crystal	space group	system	functional	remark	net spin magnetization integrated over the cell [μ_B]	largest on-site spin moment [μ_B]
Hf2PtS6	P-3m1	iodine at the sulfur position (site 3 of 3), 1 in 24	optPBE-vdW	doubtful	0.136	0.025